First-principles data

| formula | symmetry | functional | remark | E_mix (ref. Cs2CuMnCl6 and Cs2CuMnI6, both I4/mmm) [meV atom⁻¹] |
|---|---|---|---|---|
| Cs2CuMnI5Cl | Fmm2 | HSE06 | doubtful: it includes the strain energy of another functional's geometry | 0.251 |
| Cs2CuMnI3Cl3 | Fmm2 | M06-SX | doubtful: it includes the strain energy of another functional's geometry | 6.214 |